According to PET-OMAD-S (machine-learned potential), Mo₃Ru₄Nb₂ (P3̄m1) has an elastic constant C44 of 50.89 GPa, a Poisson's ratio (Hill average) of 0.387, a longitudinal speed of sound in a polycrystal of 5.492 km/s, a transverse speed of sound in a polycrystal of 2.359 km/s and an elastic Debye temperature of 321.0 K.
According to DFT-PBEsol, AuLuSi (P6₃/mmc) has an elastic constant C44 of 52.56 GPa, a Drude plasma energy (mean over directions) of 3.963 eV, a Drude plasma energy (in the basal plane) of 3.634 eV, a Drude plasma energy (along c) of 4.551 eV, a resistivity times mean free path, ρλ (mean over directions) of 18.69 10⁻¹⁶ Ω m² and a resistivity times mean free path, ρλ (in the basal plane) of 27.62 10⁻¹⁶ Ω m².